DFT results

When Ru/1H-TaS2 monolayer with one upper-face S monovacancy (one Ru atom, no substrate) is calculated with r²SCAN+rVV10 on rev-vdW-DF2 geometries (remark: not checked against measurements; noisy, as this method makes the sheet falsely magnetic), the energy barrier for passing through the monolayer from its lowest-energy site is 2.19 eV.
We ran CCSD(T)//ωB97X-D3(BJ) on the homogeneous gas reaction in which WCl6 and SiH2Cl2 swap ligands to yield WHCl5 and SiHCl3 (remark: not checked against measurements) and found that its molar reaction enthalpy ΔrH at T = 298 K is -15.5 kJ/mol.
When the aqueous cleavage of the Si-H bond of Si(SiH3)(CH3)(OH)-H (a cluster model of silicon with carbon) by HF2⁻ (3 additional explicit water molecules, 1 M etchant, associative mechanism) is calculated with DLPNO-CCSD(T)/CBS//B3LYP-D4 plus ωB97M-V/SMD solvation (remark: this method missed its lab check), the Gibbs free energy of the reactant complex relative to the separated reactants at 25 °C is 21.9 kJ/mol, the ΔG(separated reactants → TS1) for Si-F formation with 2 H transfers at 25 °C is 66.1 kJ/mol, the ΔG(separated reactants → intermediate adduct) at 25 °C is 49.6 kJ/mol, the free energy of the second transition state (Si–H bond breaking and hydrogen transfer) with respect to the isolated reactants at 25 °C is 65.8 kJ/mol and the Gibbs energy ΔG of the post-reactive complex relative to the reactants at infinite separation (25 °C) is -74.2 kJ/mol.
We ran ωB97M-V//PBE0-D3(BJ) on the gas-phase reaction NbF2 → NbF + F (remark: not checked against measurements) and found that its BDE_298 is 641.3 kJ/mol, its ΔGr at 298 K and 1 bar is 605 kJ/mol, its ΔGr at 500 K and 1 bar is 579 kJ/mol and its ΔGr at 700 K and 1 bar is 553 kJ/mol.
We ran DLPNO-CCSD(T)/CBS//B3LYP-D4 plus ωB97M-V/SMD solvation on the aqueous oxidation of the Si-Si bond of SiH2-SiH2 in the ring SiH2(SiH2)3 (a cluster model of amorphous silicon) by HO2⁻ (1 M etchant, +3 explicit H2O, multi-step oxidation) (remark: this method missed its lab check) and found that its Gibbs energy ΔG of the post-reactive complex relative to the reactants at infinite separation (25 °C) is -546.2 kJ/mol.
When the reaction MoO2Cl2 → MoO2Cl* + Cl* on Co(0001) (clean surface) (slab cell with a surface area of 0.84 nm²) is calculated with optB88-vdW//r²SCAN+rVV10 (remark: not checked against measurements), the reaction energy from the separated reactants to the adsorbed products, with the surface annealed is -2.69 eV.
When interstitial As in zinc-blende GaP (F-43m) is calculated with DFT (r2SCAN), the Bader charge on As for defect charge state q = +3 is -0.61 e, the Bader charge on As for defect charge state q = 0 is -0.40 e, the Bader charge on As for defect charge state q = -1 is -0.58 e and the Bader charge on As for defect charge state q = -3 is -0.58 e.
We ran RPBE ΔSCF on r²SCAN+rVV10 geometries on an N atom (bonded to H and 2 C, and to Mo of the surface) of intact adsorbed pyrrole on bare Mo(110) slab (surface coverage 0.89 nm⁻²) (remark: not checked against measurements) and found that its core-level N 1s binding-energy shift (relative to N bonded to H and 2 C in gaseous pyrrole, after adding the adsorbate-free surface's work function) is -1.83 eV.
When H interstitial in 4:1:1 (In:Ga:Sn) amorphous In-Ga-Sn oxide (charge -1, H coordinated by 2 In (1.88 Å, 1.97 Å), nearest-neighbour O of H at 2.50 Å) is calculated with DFT (r2SCAN) (remark: a learned potential made the glass; this method's wavenumbers just missed their lab check), the largest harmonic wavenumber of the hydrogen vibrations is 1279 cm⁻¹ and the Bader charge on H is -0.40 e.
When the bcc W(110) / one sheet of 2H-TaS2 / bcc W(110) junction (listed from the bottom up, matched at 11:8:11 surface cells, strained by up to 2%, each crystal's close-packed rows turned from the last one's by 11° then 11°, taking the sheet's zigzag rows) is calculated with PBEsol + Landauer transport (remark: the same calculation in r2SCAN missed its lab check on sharp joins of pure metals; an idealized interface), the area-specific resistance is 6.75 fΩ m², the R̄ is 86.0 % and the area-normalized Landauer conductance is 0.1273 ×10¹⁵ S/m².
When a Pb substitutional on Ti (Pb(Ti)) in rutile TiO2 (P4_2/mnm, #136) is calculated with DD-RSH-CAM (remark: spin-orbit coupling matters here, and is left out), the (0/2-) transition level above the valence band is 3.11 eV and the (0/2-) transition level below the conduction band is 0.97 eV.
When an O atom (bonded to 1 In and 2 Zn; 3.61 Å from the defect) at an O vacancy (charge +2; the missing O was bonded to 1 Ga and 3 Zn; nearest metals Zn at 1.8 Å, Ga at 2.0 Å, Zn at 2.8 Å, Zn at 2.8 Å and In at 3.5 Å) in low-density amorphous InGaZnO4 (5.24 g/cm³) is calculated with DFT (r2SCAN) (remark: not checked against measurements; a learned potential made the glass; includes a lasting rearrangement of the glass; without the cell's charged background, about 0.2 eV higher per unit of positive charge; with the core hole its sign may differ), the initial-state O 1s core-level binding energy shift relative to the O average in the defect-free film is -0.72 eV and the O 1s binding energy shift without final-state effects, relative to the same atom in the absence of the defect is 0.03 eV.
We ran LC-ωPBE-D3(BJ)/SMD//B3LYP-D4 on the cleavage of the silicon–chlorine bond by aqueous F⁻ on a halogen-etched silicon surface modeled as a Si(SiH3)3–Cl cluster (4 additional explicit water molecules, 1 M etchant, associative mechanism) (remark: this method missed its lab check) and found that its Gibbs free energy of the reactant complex relative to the separated reactants at 25 °C is 28.5 kJ/mol, its ΔG(separated reactants → intermediate adduct) at 25 °C is -15.2 kJ/mol and its Gibbs energy ΔG of the post-reactive complex relative to the reactants at infinite separation (25 °C) is -25.5 kJ/mol.
When the asymmetric 51.7° grain boundary (6 -8 5)/(2 0 -1) (Σ25) in CsCl-type RuAl is calculated with DFT (r2SCAN) (remark: not checked against measurements), the excess energy of the grain boundary per unit area is 1.69 J m-2.
When cubic ZrN (orientation-averaged, single crystal, diffuse surface scattering (p = 0)) is calculated with PBEsol + a Boltzmann size-effect model (remark: not checked against measurements; its bulk resistivity comes from a calculation that missed its lab check), the resistivity of a 5 nm wide square wire at 295 K is 23.8 μΩ·cm, the resistivity of a 10 nm wide square wire at 295 K is 17.0 μΩ·cm, the resistivity of a 20 nm wide square wire at 295 K is 13.7 μΩ·cm and the resistivity of a 50 nm wide square wire at 295 K is 11.9 μΩ·cm.
We ran PBEsol + Boltzmann transport with a constant mean free path on BiCu (Pmma, #51) (after r2SCAN structural relaxation, unit cell with b < a < c) (remark: the same calculation in r2SCAN missed its lab check; without dispersion, so weakly bound layers or chains may lie too far apart; so anisotropic that a polycrystal's value can lie far from the mean) and found that its apparent charge-carrier density from the modulus of the mean Hall constant at 295 K is 9.81 ×10²² cm⁻³ and its Hall mobility per nm of mean free path at 295 K is 0.331 cm2/V·s.
We ran rev-vdW-DF2 on CH3C(C)CHC(CH3)CH2O adsorbed on Ru(10-11) and found that its q_Bader(ads) is -1.25 e, its work-function difference between the surface with and without the adsorbate, one adsorbate per 0.93 nm² is -0.96 eV and its highest adsorbate normal-mode frequency (harmonic approximation) is 3007 cm⁻¹.
When the gas-phase dissociative ionization e⁻ + InMe(AsH3) → In(AsH3)⁺ + CH3 + 2 e⁻ is calculated with r²SCAN-D4//ωB97X-D3(BJ) (remark: not checked against measurements), the Eth (thermochemical, 0 K) is 7.42 eV.
When bis(acetylacetonato)dioxomolybdenum adsorbed on a full inhibitor layer of aniline (bound by aniline → C6H6N* + ½ H2; 2.0 per nm²), less one molecule per cell, on W(110) (clean surface) (slab cell with a surface area of 1.48 nm²) is calculated with transition-state theory on r²SCAN+rVV10 (remark: not checked against measurements; with estimated vibrations), the Arrhenius activation energy of molecular desorption at 250 °C is 6.11 eV, the lg(A/s⁻¹) for desorption of the undissociated molecule, T = 250 °C is 22.9, the lg(k_des/s⁻¹), molecular desorption, T = 150 °C is -49.9, the lg(k_des/s⁻¹), molecular desorption, T = 250 °C is -36.0 and the lg(k_des/s⁻¹), molecular desorption, T = 350 °C is -26.5.
We ran PBE0-D3(BJ) on the gas-phase reaction ZrCp2Cl2 + HF → ZrCpFCl2 + CpH (remark: not checked against measurements; the barrier from the reactants' complex may be much higher) and found that its one-step activation enthalpy at 298 K relative to the separated reactants is 83.2 kJ/mol and its S(TS) − ΣS(separated reactants) at 298 K and 1 bar, one step is -147 J/(mol K).
We ran rev-vdW-DF2 on O adatoms on the Si-terminated (011) surface of IrSi (axes b < a < c) (lateral cell area: 1.57 nm²) (remark: the surface itself rearranges; lies above a mixture of thinner and denser layers in rev-vdW-DF2) and found that its work function of the adsorbate-covered surface at 5.1 per nm² is 6.07 eV and its Δq_Bader per adsorbate (mean, negative for electron gain) at 5.1 nm⁻² is -1.35 e.
We ran HSE06 ΔSCF on r²SCAN+rVV10 geometries on a C atom (in C3H7Cl2Si; bonded to 3 H and C) of reacted Si(nPr)Cl3 (split into C3H7Cl2Si (on O) and Cl (on Hf)) on a-HfO2 (6.7 OH/nm²) (surface coverage 0.84 nm⁻²) (remark: its lab check passed, but had no case like this; one small patch, and a learned potential made the glass; other products may be lower) and found that its C 1s XPS peak position on a binding-energy scale zeroed at the adsorbate-free surface's vacuum level and calibrated with one measured line is 289.54 eV.
We ran DD-PBE0 on HSE06 geometries on the vacancy–Sn complex (V(O)–Sn(Si)) in α-quartz SiO2 (charge +1, spin 1/2, about C1 symmetry, nucleus: Si with 4 O at 1.60 to 1.62 Å, 3.29 Å from the atom with the most spin) (remark: this charge is never the stable one) and found that its atomic spin population (Voronoi partitioning) is 0.005 electrons.
We ran r²SCAN on r²SCAN+rVV10 geometries on one CH4 molecule in amorphous hydrogenated silicon carbonitride (a-SiCN:H) containing 21 at.% hydrogen (Si46N32C26H28 model) (most favorable site in one cell, center to nearest glass atom 2.16 Å before insertion, shortest contact after insertion 1.79 Å for H–H) (remark: not checked against measurements; the glass is a bond-switching model; for the intact gas, which may also react with the glass) and found that its solution energy E_sol (gas-phase reference, negative = bound) is 0.53 eV.